Relaxed structures from a DFT study of Au on Al's site at the Al core of the 30° Shockley partial in AlSb (F-43m)

They can include metastable forms and reference structures, such as a clean host or a free molecule. Learned potentials proposed many of the starting structures, and made any amorphous part.

The defect in the dipole's cell (Al287AuSb288, charge -2), relaxed in r2SCAN:
576
Lattice="23.3494 -21.4254 1.0394 22.1577 21.4254 -0.9375 0 0 17.4789" pbc="T T T"
Sb 13.615 10.26 -0.411
Al 16.165 11.131 -0.255
Al 31.295 11.136 -0.329
Sb 18.734 6.682 -0.214
Sb 26.314 6.663 -0.179
Al 28.831 7.547 -0.238
Al 21.264 7.564 -0.177
Sb 21.232 10.236 -0.192
Sb 28.792 10.221 -0.242
Al 23.756 11.122 -0.186
Sb 16.19 13.799 -0.237
Al 18.72 14.701 -0.151
Al 26.272 14.686 -0.179
Al 18.806 4.012 -0.142
Al 26.394 3.989 -0.12
Sb 23.756 13.797 -0.147
Sb 18.811 17.376 -0.053
Sb 26.299 17.363 -0.097
Al 24.007 0.429 0.037
Al 16.575 0.459 0.045
Al 21.336 18.276 -0.026
Sb 14.119 -0.486 0.135
Al 29.263 -3.127 0.245
Al 14.141 -3.168 0.299
Sb 34.486 -3.897 0.38
Al 11.684 -6.869 0.501
Al 34.461 -6.593 0.498
Sb 11.712 -4.237 0.508
Sb 9.136 -7.633 0.642
Al 6.642 -3.151 0.772
Al 37.074 -3.086 0.887
Sb 6.698 -0.457 0.934
Al 4.246 0.484 1.047
Sb 44.901 -0.465 1.174
Al 42.392 0.437 1.227
Sb 4.608 3.142 1.321
Sb 37.212 -0.411 1.366
Al 7.175 4.016 1.393
Sb 7.24 6.695 1.493
Al 37.582 4.084 1.628
Sb 37.616 6.748 1.666
Al 9.792 7.559 1.697
Sb 12.442 3.076 1.824
Sb 35.077 3.251 1.812
Al 32.588 7.617 1.81
Sb 32.567 10.28 1.835
Al 12.353 11.187 1.752
Al 14.97 4.01 1.95
Sb 14.914 6.685 1.863
Sb 30.097 6.672 1.94
Sb 17.439 10.233 1.938
Sb 10.438 -0.668 1.998
Al 30.169 3.991 2.002
Sb 22.531 6.667 2.015
Al 17.456 7.563 1.962
Al 25.053 7.552 2.006
Sb 25.016 10.225 1.994
Al 19.968 11.128 1.994
Al 27.534 11.11 1.952
Sb 19.984 13.803 2.032
Sb 27.523 13.782 1.986
Sb 32.751 -0.459 2.118
Sb 20.081 3.109 2.065
Sb 27.658 3.102 2.07
Al 22.605 3.995 2.08
Al 22.508 14.695 2.052
Sb 22.573 17.371 2.149
Al 25.089 18.279 2.122
Sb 25.306 -0.462 2.219
Al 20.242 0.443 2.241
Al 27.822 0.427 2.178
Sb 17.732 -0.45 2.291
Al 12.822 0.451 2.253
Sb 20.402 -18.302 2.402
Al 22.916 -17.396 2.362
Sb 22.991 -14.717 2.443
Al 22.989 -6.691 2.447
Sb 22.923 -4.017 2.375
Al 17.875 -3.123 2.402
Al 25.447 -3.133 2.38
Al 17.97 -13.809 2.51
Al 25.517 -13.825 2.452
Sb 17.975 -11.136 2.536
Sb 25.548 -11.147 2.481
Al 20.491 -10.251 2.486
Al 28.081 -10.258 2.526
Sb 20.468 -7.576 2.466
Sb 28.076 -7.581 2.495
Sb 15.374 -4.031 2.499
Sb 30.571 -4.009 2.468
Al 33.114 -3.09 2.5
Al 15.418 -6.707 2.551
Al 30.614 -6.685 2.569
Al 10.4 -3.283 2.619
Al 35.078 0.701 2.615
Sb 33.171 -11.172 2.683
Al 12.935 -10.29 2.678
Sb 12.919 -7.626 2.712
Sb 35.724 -7.546 2.726
Al 7.874 -6.758 2.841
Sb 7.889 -4.093 2.904
Al 38.281 -6.694 2.971
Al 8.162 0.46 3.002
Sb 38.332 -4.018 3.08
Al 40.893 -3.152 3.174
Sb 3.082 -0.462 3.242
Al 0.584 0.452 3.306
Sb 41.153 -0.477 3.405
Al 38.647 0.385 3.509
Sb 8.502 3.086 3.561
Sb 38.802 3.095 3.76
Al 11.078 3.918 3.941
Sb 11.077 6.62 3.913
Al 36.365 7.609 3.87
Al 33.876 4.167 4.007
Sb 33.828 6.811 4
Al 13.614 7.561 4.025
Sb 13.616 10.253 3.966
Al 31.309 11.137 4.04
Al 28.838 7.56 4.129
Sb 28.798 10.234 4.127
Al 16.16 11.137 4.106
Sb 16.178 13.816 4.135
Sb 16.258 3.113 4.176
Sb 31.43 3.098 4.177
Al 18.798 3.993 4.233
Al 26.394 3.992 4.248
Sb 18.733 6.662 4.158
Sb 26.322 6.667 4.189
Al 21.261 7.556 4.195
Sb 21.237 10.23 4.178
Al 23.761 11.121 4.185
Sb 23.773 13.798 4.222
Al 18.717 14.698 4.22
Al 26.291 14.693 4.189
Al 31.535 0.397 4.329
Sb 23.879 3.105 4.274
Sb 18.778 17.374 4.326
Sb 26.354 17.374 4.271
Al 21.31 18.275 4.343
Sb 21.538 -0.456 4.415
Sb 29.026 -0.466 4.409
Al 24.045 0.435 4.394
Al 16.409 0.451 4.444
Sb 24.165 -18.292 4.542
Al 21.654 -3.127 4.549
Al 19.143 -17.409 4.603
Al 26.698 -17.387 4.554
Sb 26.781 -14.71 4.641
Al 21.728 -13.828 4.637
Sb 24.259 -7.582 4.64
Sb 19.144 -4.02 4.584
Sb 26.733 -4.024 4.583
Al 29.267 -3.13 4.622
Sb 13.88 -0.469 4.563
Sb 19.211 -14.725 4.678
Al 29.32 -13.82 4.708
Sb 21.749 -11.148 4.667
Sb 29.362 -11.139 4.725
Al 16.717 -10.258 4.733
Al 24.274 -10.258 4.662
Sb 16.694 -7.586 4.72
Al 19.206 -6.693 4.653
Al 26.791 -6.698 4.666
Al 14.097 -3.139 4.674
Sb 14.211 -11.159 4.833
Al 31.906 -10.244 4.843
Sb 31.923 -7.552 4.782
Sb 34.487 -3.905 4.769
Al 11.624 -6.695 4.879
Al 34.465 -6.608 4.881
Sb 11.59 -3.997 4.893
Sb 9.129 -7.619 5.013
Al 6.715 -3.156 5.137
Sb 6.978 -0.473 5.243
Al 35.122 0.706 5.233
Al 37.08 -3.11 5.259
Al 4.445 0.453 5.379
Sb 44.818 -0.465 5.567
Sb 37.435 -0.48 5.733
Al 42.312 0.437 5.651
Sb 4.639 3.127 5.681
Al 7.194 4.006 5.744
Sb 7.25 6.687 5.851
Al 37.609 4.069 5.966
Sb 37.626 6.736 6.031
Sb 35.117 3.227 6.139
Al 9.797 7.556 6.061
Al 12.351 11.184 6.127
Sb 12.4 3.049 6.217
Sb 14.901 6.664 6.239
Al 32.583 7.621 6.212
Sb 32.565 10.282 6.217
Al 14.947 3.983 6.329
Al 30.158 3.996 6.345
Sb 30.09 6.676 6.309
Al 17.446 7.55 6.324
Sb 17.436 10.221 6.293
Al 27.532 11.106 6.324
Sb 20.087 3.11 6.437
Sb 27.649 3.102 6.439
Sb 22.533 6.667 6.386
Al 25.054 7.55 6.374
Sb 25.015 10.223 6.367
Al 19.966 11.121 6.358
Sb 19.988 13.796 6.396
Sb 27.517 13.777 6.365
Al 22.512 14.693 6.412
Sb 32.964 -0.402 6.476
Al 22.609 3.995 6.45
Sb 22.583 17.369 6.497
Al 25.099 18.283 6.469
Sb 17.762 -0.455 6.593
Sb 25.274 -0.466 6.608
Al 20.264 0.443 6.576
Al 27.78 0.427 6.583
Al 22.902 -17.396 6.737
Sb 22.918 -4.021 6.746
Al 25.439 -3.137 6.745
Sb 20.382 -18.304 6.778
Sb 22.984 -14.718 6.816
Al 25.51 -13.818 6.824
Sb 20.465 -7.578 6.841
Al 22.985 -6.694 6.819
Sb 15.377 -4.038 6.84
Sb 30.594 -3.988 6.837
Al 17.877 -3.127 6.758
Al 12.665 0.432 6.805
Al 17.975 -13.811 6.879
Sb 17.975 -11.137 6.91
Sb 25.547 -11.141 6.851
Al 20.491 -10.253 6.858
Al 28.082 -10.251 6.9
Sb 28.084 -7.572 6.865
Al 15.424 -6.712 6.906
Al 30.625 -6.67 6.945
Al 33.142 -3.056 6.897
Al 12.932 -10.292 7.014
Sb 12.922 -7.629 7.007
Sb 33.171 -11.175 7.054
Sb 35.716 -7.549 7.11
Al 7.867 -6.767 7.222
Al 10.374 -3.278 7.197
Sb 7.866 -4.106 7.315
Al 38.271 -6.697 7.36
Sb 38.303 -4.02 7.46
Sb 3.124 -0.456 7.532
Al 40.863 -3.147 7.563
Al 0.619 0.452 7.625
Al 8.002 0.487 7.559
Sb 10.37 -0.66 7.812
Sb 41.05 -0.464 7.833
Al 38.534 0.454 8.004
Sb 8.462 3.115 7.953
Sb 38.782 3.137 8.148
Al 36.362 7.612 8.233
Al 11.055 3.932 8.323
Sb 11.066 6.628 8.287
Sb 13.614 10.251 8.337
Al 33.879 4.042 8.363
Sb 33.854 6.719 8.358
Al 13.607 7.563 8.396
Al 31.294 11.137 8.411
Sb 16.279 3.115 8.544
Sb 31.398 3.122 8.537
Sb 18.733 6.682 8.529
Al 28.829 7.548 8.503
Sb 28.791 10.222 8.499
Al 16.165 11.121 8.463
Sb 16.193 13.785 8.491
Al 31.626 0.454 8.634
Sb 23.875 3.101 8.648
Al 18.805 4.012 8.601
Al 26.393 3.989 8.622
Sb 26.313 6.663 8.562
Al 21.263 7.564 8.564
Sb 21.231 10.236 8.551
Al 23.755 11.122 8.555
Sb 23.755 13.797 8.596
Al 18.72 14.699 8.578
Al 26.271 14.686 8.562
Sb 26.3 17.362 8.647
Sb 29.105 -0.456 8.744
Sb 18.806 17.372 8.678
Al 21.332 18.272 8.696
Sb 21.492 -0.456 8.797
Al 24.007 0.428 8.778
Al 16.575 0.46 8.786
Sb 24.173 -18.295 8.902
Al 26.707 -17.391 8.91
Sb 26.725 -4.02 8.942
Al 21.646 -3.127 8.92
Sb 14.119 -0.486 8.875
Al 19.139 -17.407 8.987
Sb 26.784 -14.714 9.001
Al 21.724 -13.828 9.01
Sb 21.75 -11.15 9.037
Al 24.273 -10.258 9.033
Sb 24.26 -7.582 9.008
Al 19.193 -6.691 9.024
Al 26.79 -6.695 9.033
Sb 19.13 -4.015 8.956
Al 14.141 -3.168 9.04
Al 29.256 -3.128 8.979
Sb 19.208 -14.724 9.052
Al 29.325 -13.833 9.071
Sb 29.361 -11.149 9.093
Al 16.705 -10.258 9.103
Sb 16.678 -7.583 9.093
Sb 14.188 -11.139 9.199
Al 31.902 -10.248 9.215
Sb 31.917 -7.557 9.157
Al 11.684 -6.867 9.242
Sb 11.713 -4.237 9.25
Sb 34.469 -3.902 9.164
Al 34.457 -6.601 9.268
Sb 9.135 -7.632 9.383
Al 6.642 -3.151 9.514
Al 37.063 -3.101 9.677
Sb 6.697 -0.457 9.674
Al 4.245 0.483 9.787
Sb 44.891 -0.468 9.911
Al 42.378 0.428 10
Sb 4.607 3.14 10.061
Al 7.173 4.014 10.133
Sb 37.215 -0.434 10.154
Sb 7.238 6.691 10.233
Al 37.579 4.071 10.37
Sb 37.615 6.738 10.399
Al 9.79 7.557 10.437
Al 32.589 7.616 10.545
Al 12.347 11.197 10.494
Sb 12.442 3.077 10.565
Sb 35.077 3.23 10.559
Sb 14.913 6.687 10.606
Sb 32.567 10.279 10.571
Sb 10.438 -0.668 10.739
Al 14.97 4.012 10.691
Al 30.169 3.992 10.746
Sb 30.097 6.672 10.678
Al 17.451 7.576 10.7
Al 25.052 7.553 10.747
Sb 17.429 10.249 10.677
Sb 25.014 10.226 10.736
Al 19.961 11.137 10.732
Al 27.532 11.11 10.692
Sb 27.521 13.783 10.728
Sb 20.08 3.112 10.807
Sb 27.659 3.1 10.809
Al 22.605 3.996 10.821
Sb 22.53 6.669 10.757
Sb 19.972 13.81 10.775
Al 22.497 14.698 10.79
Sb 32.754 -0.48 10.865
Al 27.826 0.424 10.923
Sb 22.556 17.374 10.886
Al 25.076 18.278 10.859
Sb 25.308 -0.463 10.957
Sb 17.733 -0.45 11.031
Al 20.242 0.444 10.982
Al 12.822 0.452 10.993
Sb 20.396 -18.309 11.145
Al 22.91 -17.401 11.103
Sb 22.925 -4.018 11.111
Al 17.877 -3.122 11.142
Al 25.449 -3.135 11.115
Sb 22.987 -14.722 11.184
Al 25.512 -13.83 11.191
Sb 25.541 -11.153 11.22
Al 20.49 -10.252 11.224
Sb 20.468 -7.578 11.204
Sb 28.063 -7.59 11.232
Al 22.989 -6.692 11.186
Sb 15.377 -4.031 11.239
Sb 30.531 -4.019 11.193
Al 17.968 -13.812 11.251
Sb 17.974 -11.138 11.275
Al 28.073 -10.265 11.266
Al 15.419 -6.707 11.29
Al 30.598 -6.692 11.316
Al 33.069 -3.122 11.299
Sb 33.169 -11.176 11.426
Al 12.935 -10.291 11.417
Al 10.399 -3.282 11.361
Al 35.075 0.684 11.4
Sb 12.92 -7.626 11.451
Sb 35.727 -7.543 11.481
Al 7.872 -6.758 11.582
Sb 7.887 -4.093 11.647
Al 38.288 -6.665 11.688
Al 8.162 0.46 11.743
Sb 38.308 -4.038 11.815
Al 40.83 -3.177 11.893
Sb 3.077 -0.464 11.98
Al 0.577 0.447 12.046
Sb 41.127 -0.496 12.154
Al 38.624 0.387 12.332
Sb 8.501 3.086 12.302
Sb 38.811 3.105 12.497
Al 36.367 7.607 12.606
Al 11.078 3.92 12.681
Al 33.875 4.171 12.745
Sb 11.077 6.622 12.653
Sb 33.829 6.815 12.734
Sb 13.614 10.261 12.706
Al 13.611 7.571 12.766
Al 31.31 11.136 12.777
Al 16.152 11.168 12.849
Sb 16.258 3.115 12.917
Sb 31.432 3.096 12.915
Sb 18.727 6.674 12.899
Sb 26.323 6.666 12.928
Al 21.258 7.562 12.934
Al 28.839 7.56 12.868
Sb 21.23 10.237 12.918
Sb 28.799 10.234 12.866
Al 23.755 11.126 12.924
Sb 16.157 13.841 12.879
Al 26.284 14.694 12.929
Sb 23.88 3.104 13.014
Al 18.796 4.002 12.973
Al 26.396 3.99 12.988
Sb 23.764 13.803 12.962
Al 18.694 14.715 12.96
Sb 26.342 17.375 13.011
Sb 29.034 -0.467 13.149
Al 24.047 0.433 13.134
Al 31.549 0.395 13.074
Sb 18.744 17.388 13.062
Al 21.278 18.272 13.08
Sb 21.54 -0.456 13.155
Al 16.41 0.452 13.183
Sb 24.159 -18.298 13.282
Al 19.141 -17.397 13.344
Al 26.692 -17.393 13.294
Sb 19.149 -4.02 13.323
Sb 26.724 -4.025 13.323
Al 21.66 -3.128 13.288
Sb 13.88 -0.467 13.302
Sb 19.216 -14.716 13.419
Sb 26.774 -14.718 13.38
Al 21.729 -13.823 13.377
Al 29.312 -13.83 13.447
Sb 21.749 -11.145 13.407
Al 24.273 -10.257 13.402
Sb 24.256 -7.582 13.38
Al 19.208 -6.693 13.392
Al 26.787 -6.699 13.406
Al 14.099 -3.138 13.413
Al 29.257 -3.135 13.362
Sb 29.349 -11.153 13.464
Al 16.718 -10.257 13.471
Sb 16.696 -7.586 13.459
Sb 31.905 -7.575 13.517
Sb 34.469 -3.908 13.474
Sb 14.213 -11.16 13.569
Al 31.887 -10.255 13.583
Al 11.625 -6.696 13.618
Al 34.424 -6.565 13.605
Sb 11.591 -3.998 13.633
Sb 9.13 -7.62 13.752
Al 6.707 -3.157 13.877
Au 37.009 -3.154 13.994
Sb 6.975 -0.473 13.982
Al 35.178 0.71 14.017
Al 4.442 0.452 14.117
Sb 44.812 -0.468 14.307
Al 42.301 0.426 14.388
Sb 4.638 3.126 14.42
Sb 37.432 -0.508 14.51
Al 7.193 4.007 14.483
Sb 7.25 6.688 14.589
Al 37.61 4.073 14.703
Sb 37.627 6.741 14.769
Al 9.798 7.562 14.8
Sb 35.11 3.247 14.877
Al 32.585 7.622 14.948
Al 12.349 11.216 14.86
Sb 12.401 3.051 14.957
Sb 14.901 6.669 14.978
Sb 30.092 6.676 15.048
Sb 17.426 10.24 15.038
Sb 32.566 10.283 14.955
Al 14.947 3.988 15.069
Al 30.16 3.996 15.081
Sb 22.532 6.669 15.123
Al 17.442 7.566 15.066
Al 25.054 7.551 15.112
Sb 25.014 10.225 15.104
Al 19.959 11.131 15.1
Al 27.531 11.106 15.063
Sb 19.977 13.806 15.134
Sb 27.516 13.777 15.102
Sb 32.982 -0.405 15.21
Sb 20.087 3.112 15.173
Sb 27.652 3.1 15.179
Al 22.61 3.996 15.188
Al 22.502 14.698 15.154
Sb 22.564 17.374 15.237
Al 25.084 18.283 15.21
Sb 17.763 -0.455 15.332
Sb 25.277 -0.466 15.349
Al 20.265 0.444 15.314
Al 27.784 0.424 15.318
Sb 20.377 -18.308 15.515
Al 22.894 -17.399 15.476
Sb 22.922 -4.019 15.489
Al 17.88 -3.127 15.496
Al 25.444 -3.136 15.49
Al 12.665 0.433 15.544
Sb 22.983 -14.719 15.555
Al 17.974 -13.804 15.617
Al 25.508 -13.819 15.564
Sb 17.977 -11.131 15.65
Sb 25.544 -11.142 15.591
Al 28.078 -10.252 15.638
Al 20.492 -10.249 15.597
Sb 20.466 -7.575 15.582
Sb 28.08 -7.574 15.605
Al 15.425 -6.712 15.645
Al 22.988 -6.692 15.56
Sb 15.379 -4.038 15.579
Sb 30.576 -3.986 15.581
Al 33.135 -3.074 15.569
Sb 12.924 -7.631 15.746
Al 30.618 -6.667 15.672
Sb 33.174 -11.171 15.789
Al 12.935 -10.294 15.752
Sb 35.722 -7.521 15.823
Al 10.373 -3.278 15.935
Al 7.867 -6.769 15.96
Al 38.271 -6.631 16.116
Sb 7.865 -4.107 16.052
Sb 38.305 -3.987 16.195
Al 40.828 -3.156 16.323
Sb 3.124 -0.456 16.272
Al 8.001 0.488 16.298
Al 0.619 0.451 16.358
Sb 10.37 -0.66 16.55
Sb 41.042 -0.462 16.575
Al 38.532 0.507 16.674
Sb 8.463 3.116 16.692
Sb 38.794 3.175 16.896
Sb 11.068 6.631 17.025
Al 36.364 7.614 16.97
Al 11.056 3.934 17.063
Al 33.874 4.057 17.089
Sb 33.853 6.731 17.101
Al 13.607 7.57 17.134
Al 31.627 0.451 17.342
Sb 16.279 3.115 17.282
Sb 31.398 3.122 17.274
Sb 23.876 3.101 17.386
Sb 21.492 -0.456 17.535
Sb 29.106 -0.456 17.485
Sb 24.172 -18.294 17.64
Al 26.706 -17.39 17.648
Al 19.148 -17.389 17.722
Sb 26.785 -14.713 17.74
Al 21.731 -13.82 17.749
Sb 19.131 -4.015 17.696
Sb 26.731 -4.017 17.695
Al 21.646 -3.127 17.66
Sb 19.216 -14.709 17.79
Al 29.326 -13.83 17.809
Sb 21.754 -11.142 17.777
Sb 29.363 -11.146 17.831
Al 16.706 -10.256 17.843
Al 24.277 -10.254 17.774
Sb 16.679 -7.581 17.833
Sb 24.264 -7.578 17.75
Al 19.194 -6.69 17.764
Al 26.794 -6.692 17.773
Sb 14.19 -11.138 17.94
Al 31.904 -10.243 17.947
Sb 31.92 -7.551 17.887
